When In2SnTe3S2 (P1) is calculated with HSE06 hybrid DFT (remark: doubtful: it includes the strain energy of another functional's geometry), the energy of mixing from In2SnS5 and In2SnTe5 in the P1 structure is 21.57 meV/atom.